Computed values

Compound, Space group, Functional, Result
K2PrI5 (potassium praseodymium iodide), #62, r²SCAN+rVV10, n(K 3p) per atom summed over filled states 6.0; band center ε_3p − E_VBM of occupied K states -12.72 eV; n(Pr 5d) per atom summed over filled states 1.8; n(I 5p) per atom summed over filled states 5.5; band center ε_5p − E_VBM of occupied I states -1.23 eV
Li4CrTi3S8 (lithium chromium titanium sulfide), #8, DFT (r2SCAN), n(Cr 3d) per atom summed over filled states 4.7; band center ε_3d − E_VBM of occupied Cr states -3.41 eV; n(Ti 3d) per atom summed over filled states 2.7; band center ε_3d − E_VBM of occupied Ti states -2.91 eV; n(S 3p) per atom summed over filled states 4.9; band center ε_3p − E_VBM of occupied S states -3.90 eV
C14H14Cl2N2O4Zn, C2/c, r²SCAN+rVV10, n(C 2p) per atom summed over filled states 2.7; band center ε_2p − E_VBM of occupied C states -4.68 eV; n(O 2p) per atom summed over filled states 4.7; band center ε_2p − E_VBM of occupied O states -3.80 eV; n(Cl 3p) per atom summed over filled states 5.7; band center ε_3p − E_VBM of occupied Cl states -1.92 eV
BaAgVS4, P21/m, r²SCAN+rVV10, n(Ag 4d) per atom summed over filled states 9.8; band center ε_4d − E_VBM of occupied Ag states -3.28 eV; n(Ba 5p) per atom summed over filled states 6.0; band center ε_5p − E_VBM of occupied Ba states -12.70 eV; n(V 3d) per atom summed over filled states 3.8; band center ε_3d − E_VBM of occupied V states -2.83 eV
K2Pt3US6, Fmmm, DFT (r2SCAN), n(K 3p) per atom summed over filled states 6.0; band center ε_3p − E_VBM of occupied K states -14.45 eV; n(Pt 5d) per atom summed over filled states 8.6; band center ε_5d − E_VBM of occupied Pt states -3.36 eV; n(U 6d) per atom summed over filled states 2.5; n(U 5f) per atom summed over filled states 2.8
HfZr3N (hafnium zirconium nitride), #8, DFT (r2SCAN), n(Hf 5d) per atom summed over filled states 2.8; occupied Hf 5d band centre relative to E_F -1.30 eV; n(Zr 4d) per atom summed over filled states 2.9; occupied Zr 4d band centre relative to E_F -1.73 eV; n(N 2p) per atom summed over filled states 4.1; occupied N 2p band centre relative to E_F -4.83 eV
Sr-Cu-Zn-Sn compound Sr2Cu3ZnSn4, #115, DFT (r2SCAN), n(Cu 3d) per atom summed over filled states 9.8; occupied Cu 3d band centre relative to E_F -3.15 eV; n(Zn 3d) per atom summed over filled states 10; occupied Zn 3d band centre relative to E_F -7.58 eV; n(Sn 5s) per atom summed over filled states 1.6; occupied Sn 5s band centre relative to E_F -7.42 eV
LaPtZnGe2, I-4m2, DFT (r2SCAN), n(Zn 3d) per atom summed over filled states 9.9; occupied Zn 3d band centre relative to E_F -7.86 eV; n(Ge 4s) per atom summed over filled states 1.4; occupied Ge 4s band centre relative to E_F -9.27 eV; n(Ge 4p) per atom summed over filled states 3.1; occupied Ge 4p band centre relative to E_F -3.56 eV
Sr-Mg-Pd compound Sr8MgPd2, #12, DFT (r2SCAN), n(Pd 4d) per atom summed over filled states 9.7; occupied Pd 4d band centre relative to E_F -2.75 eV
ordered CoGa0.8Al0.2, #123, DFT (r2SCAN), n(Co 3d) per atom summed over filled states 8.0; occupied Co 3d band centre relative to E_F -1.81 eV; n(Ga 4s) per atom summed over filled states 1.0; occupied Ga 4s band centre relative to E_F -7.80 eV; n(Ga 4p) per atom summed over filled states 2.4; occupied Ga 4p band centre relative to E_F -4.62 eV
V2Pd3, I4/mmm, DFT (r2SCAN), n(V 3d) per atom summed over filled states 3.8; occupied V 3d band centre relative to E_F -1.80 eV; n(Pd 4d) per atom summed over filled states 9.3; occupied Pd 4d band centre relative to E_F -3.47 eV
C6H12N2O5S, #2, r²SCAN+rVV10, n(C 2p) per atom summed over filled states 2.8; band center ε_2p − E_VBM of occupied C states -4.97 eV; n(H 1s) per atom summed over filled states 0.5; band center ε_1s − E_VBM of occupied H states -6.12 eV; n(O 2p) per atom summed over filled states 4.9; band center ε_2p − E_VBM of occupied O states -2.45 eV
YPt2Si (yttrium platinum silicide), #63, DFT (r2SCAN), n(Y 4d) per atom summed over filled states 2.2; occupied Y 4d band centre relative to E_F -2.99 eV; n(Pt 5d) per atom summed over filled states 9.0; occupied Pt 5d band centre relative to E_F -3.82 eV; n(Si 3p) per atom summed over filled states 2.9; occupied Si 3p band centre relative to E_F -4.50 eV
Co2HfGe, Cmcm, DFT (r2SCAN), n(Co 3d) per atom summed over filled states 7.8; band center ε_3d − E_VBM of occupied Co states -2.34 eV; n(Hf 5d) per atom summed over filled states 3.2; band center ε_5d − E_VBM of occupied Hf states -2.68 eV; n(Ge 4s) per atom summed over filled states 1.4; band center ε_4s − E_VBM of occupied Ge states -9.81 eV
Nb-Mo-In compound Nb12MoIn3, #47, DFT (r2SCAN), n(In 5p) per atom summed over filled states 2.3; occupied In 5p band centre relative to E_F -2.55 eV
Ni-Pt-Cu compound NiPt6Cu, #123, DFT (r2SCAN), n(Ni 3d) per atom summed over filled states 8.7; occupied Ni 3d band centre relative to E_F -2.09 eV; n(Pt 5d) per atom summed over filled states 9.0; occupied Pt 5d band centre relative to E_F -3.54 eV; n(Cu 3d) per atom summed over filled states 9.7; occupied Cu 3d band centre relative to E_F -2.28 eV
Cs2TlScS4, Fddd, r²SCAN+rVV10, n(S 3p) per atom summed over filled states 4.8; band center ε_3p − E_VBM of occupied S states -1.08 eV
ThGe2 (thorium digermanide), #65, DFT (r2SCAN), n(Ge 4p) per atom summed over filled states 2.6; occupied Ge 4p band centre relative to E_F -2.61 eV
Ag-Au-Sn compound Ag4AuSn, #38, DFT (r2SCAN), n(Ag 4d) per atom summed over filled states 9.9; occupied Ag 4d band centre relative to E_F -4.95 eV; n(Au 5d) per atom summed over filled states 9.8; occupied Au 5d band centre relative to E_F -4.21 eV; n(Sn 5s) per atom summed over filled states 1.6; occupied Sn 5s band centre relative to E_F -7.44 eV
MgMoB4 (magnesium molybdenum boride), #191, DFT (r2SCAN), n(Mo 4d) per atom summed over filled states 5.0; occupied Mo 4d band centre relative to E_F -4.10 eV; n(B 2p) per atom summed over filled states 2.7; occupied B 2p band centre relative to E_F -5.37 eV
La-Mg-Pd-Ga compound LaMgPd2Ga, #119, DFT (r2SCAN), n(La 5d) per atom summed over filled states 2.0; occupied La 5d band centre relative to E_F -2.38 eV; n(La 4f) per atom summed over filled states 0.2; occupied La 4f band centre relative to E_F -2.00 eV; n(Pd 4d) per atom summed over filled states 9.4; occupied Pd 4d band centre relative to E_F -3.45 eV
Hf4AuGaN2 (hafnium gold gallium nitride), #187, DFT (r2SCAN), n(Ga 4p) per atom summed over filled states 2.2; occupied Ga 4p band centre relative to E_F -2.68 eV; n(N 2p) per atom summed over filled states 4.0; occupied N 2p band centre relative to E_F -5.75 eV
Ba2CdReO6 (barium cadmium rhenium oxide), #225, DFT (r2SCAN), n(O 2p) per atom summed over filled states 5.1; band center ε_2p − E_VBM of occupied O states -4.38 eV
La4PtAsS2, P2/m, r²SCAN+rVV10, n(As 4s) per atom summed over filled states 1.4; occupied As 4s band centre relative to E_F -10.35 eV; n(As 4p) per atom summed over filled states 3.7; occupied As 4p band centre relative to E_F -2.33 eV; n(S 3p) per atom summed over filled states 4.5; occupied S 3p band centre relative to E_F -4.32 eV
Sc2Zr4N3S3, C2/c, DFT (r2SCAN), n(S 3p) per atom summed over filled states 4.7; occupied S 3p band centre relative to E_F -5.41 eV
Y3RuIn3Sn2, P-62m, DFT (r2SCAN), n(In 5p) per atom summed over filled states 2.1; occupied In 5p band centre relative to E_F -3.06 eV; n(Sn 5s) per atom summed over filled states 1.3; occupied Sn 5s band centre relative to E_F -7.84 eV; n(Sn 5p) per atom summed over filled states 3.1; occupied Sn 5p band centre relative to E_F -2.58 eV
Sc2ZrRh5B2, P4/mbm, DFT (r2SCAN), n(B 2p) per atom summed over filled states 2.5; occupied B 2p band centre relative to E_F -4.50 eV
MnPdTe (manganese palladium telluride), #216, DFT (r2SCAN), n(Te 5p) per atom summed over filled states 4.6; occupied Te 5p band centre relative to E_F -4.54 eV
MgNi4As2 (magnesium nickel arsenide), #136, DFT (r2SCAN), n(Ni 3d) per atom summed over filled states 8.9; occupied Ni 3d band centre relative to E_F -2.09 eV; n(As 4s) per atom summed over filled states 1.7; occupied As 4s band centre relative to E_F -12.62 eV; n(As 4p) per atom summed over filled states 4.1; occupied As 4p band centre relative to E_F -5.10 eV
CrUSe3, Pnma, DFT (r2SCAN), n(Cr 3d) per atom summed over filled states 4.8; occupied Cr 3d band centre relative to E_F -2.55 eV; n(U 6d) per atom summed over filled states 2.2; n(U 5f) per atom summed over filled states 3.0; occupied U 5f band centre relative to E_F -0.74 eV; n(Se 4p) per atom summed over filled states 4.5
LiAc4CuO8 (lithium actinium copper oxide), #65, DFT (r2SCAN), n(Cu 3d) per atom summed over filled states 9.1; band center ε_3d − E_VBM of occupied Cu states -3.40 eV; n(Ac 6d) per atom summed over filled states 1.1; band center ε_6d − E_VBM of occupied Ac states -1.90 eV; n(Ac 5f) per atom summed over filled states 0.4; band center ε_5f − E_VBM of occupied Ac states -1.34 eV
Cu2PdSn, Pmmn, DFT (r2SCAN), n(Cu 3d) per atom summed over filled states 9.8; occupied Cu 3d band centre relative to E_F -3.08 eV; n(Pd 4d) per atom summed over filled states 9.4; occupied Pd 4d band centre relative to E_F -3.42 eV; n(Sn 5s) per atom summed over filled states 1.5; occupied Sn 5s band centre relative to E_F -8.17 eV